Computed values

crystal, case, functional, remark, position of the maximum in the electron ionisation cross-section [eV]
gaseous ZnEt2, name: diethylzinc (DEZ), binary-encounter-Bethe (BEB) theory on G0W0 levels//ωB97X-D3(BJ), not checked against measurements, 76
gaseous Me2S2, name: dimethyl disulfide, binary-encounter-Bethe (BEB) theory on G0W0 levels//ωB97X-D3(BJ), not checked against measurements, 65
gaseous Sb(OEt), name: ethoxoantimony, binary-encounter-Bethe (BEB) theory on G0W0 levels//ωB97X-D3(BJ), not checked against measurements, 68
gaseous GaFBr, name: bromofluorogallium, binary-encounter-Bethe (BEB) theory on G0W0 levels//ωB97X-D3(BJ), not checked against measurements, 77
gaseous NH2F, name: fluoroamine, binary-encounter-Bethe (BEB) theory on G0W0 levels//ωB97X-D3(BJ), not checked against measurements, 100
gaseous Ge(NMe2)3, name: tris(dimethylamido)germanium, binary-encounter-Bethe (BEB) theory on G0W0 levels//ωB97X-D3(BJ), not checked against measurements, 70
gaseous GeMe(CF3), name: methyl(trifluoromethyl)germanium, binary-encounter-Bethe (BEB) theory on G0W0 levels//ωB97X-D3(BJ), not checked against measurements, 89
gaseous Si(NH2)(OMe)3, name: aminotrimethoxysilane, binary-encounter-Bethe (BEB) theory on G0W0 levels//ωB97X-D3(BJ), not checked against measurements, 82
gaseous InBr2I, name: dibromoiodoindium, binary-encounter-Bethe (BEB) theory on G0W0 levels//ωB97X-D3(BJ), not checked against measurements, 61
gaseous Te(OH)(OiPr), name: hydroxo(isopropoxo)tellurium, binary-encounter-Bethe (BEB) theory on G0W0 levels//ωB97X-D3(BJ), not checked against measurements, 73
gaseous Sb(SMe)3, name: tris(methanethiolato)antimony, binary-encounter-Bethe (BEB) theory on G0W0 levels//ωB97X-D3(BJ), not checked against measurements, 61
gaseous BiOF, name: fluorooxobismuth, binary-encounter-Bethe (BEB) theory on G0W0 levels//ωB97X-D3(BJ), not checked against measurements, 83
gaseous ZnMe(SiH3), name: methyl(silyl)zinc, binary-encounter-Bethe (BEB) theory on G0W0 levels//ωB97X-D3(BJ), not checked against measurements, 68
gaseous GeMeCl3, name: trichloro(methyl)germane, binary-encounter-Bethe (BEB) theory on G0W0 levels//ωB97X-D3(BJ), not checked against measurements, 68
gaseous NCl2Br, name: bromodichloroamine, binary-encounter-Bethe (BEB) theory on G0W0 levels//ωB97X-D3(BJ), not checked against measurements, 70
gaseous AsCl2(NEt2), name: dichloro(diethylamino)arsine, binary-encounter-Bethe (BEB) theory on G0W0 levels//ωB97X-D3(BJ), not checked against measurements, 70
gaseous GeH2Et2, name: diethylgermane, binary-encounter-Bethe (BEB) theory on G0W0 levels//ωB97X-D3(BJ), not checked against measurements, 68
gaseous GeMe2Et, name: ethyldimethylgermanium, binary-encounter-Bethe (BEB) theory on G0W0 levels//ωB97X-D3(BJ), not checked against measurements, 66
gaseous SbF, name: antimony monofluoride, binary-encounter-Bethe (BEB) theory on G0W0 levels//ωB97X-D3(BJ), not checked against measurements, 68
gaseous SnMe3, name: trimethyltin, binary-encounter-Bethe (BEB) theory on G0W0 levels//ωB97X-D3(BJ), not checked against measurements, 64
gaseous SiCl2(OiPr), name: dichloro(isopropoxo)silicon, binary-encounter-Bethe (BEB) theory on G0W0 levels//ωB97X-D3(BJ), not checked against measurements, 73
gaseous SiCl2I, name: dichloroiodosilyl radical, binary-encounter-Bethe (BEB) theory on G0W0 levels//ωB97X-D3(BJ), not checked against measurements, 61
gaseous BH(iPr)2, name: diisopropylborane, binary-encounter-Bethe (BEB) theory on G0W0 levels//ωB97X-D3(BJ), not checked against measurements, 72
gaseous ZnMe(dmp), name: (3-dimethylaminopropyl)(methyl)zinc, binary-encounter-Bethe (BEB) theory on G0W0 levels//ωB97X-D3(BJ), not checked against measurements, 78